Calculated properties

Within HSE06, cubic AuPbBi (F-43m) (remark: without LO-TO splitting) is found to have a top zone-centre optical mode of 82 cm^-1. Within PBEsol, monoclinic SrHfO$_{3}$ (C2/m) (remark: without LO-TO splitting) is found to have a top zone-centre optical mode of 650 cm^-1. Within r2SCAN, monoclinic BiAlS$_{3}$ (P2$_{1}$/m) (remark: without LO-TO splitting) is found to have a top zone-centre optical mode of 431 cm^-1. Within SevenNet-0 (machine-learned potential), Ca5Te3SSe (Cm) (remark: without LO-TO splitting) is found to have a top zone-centre optical mode of 194 cm^-1.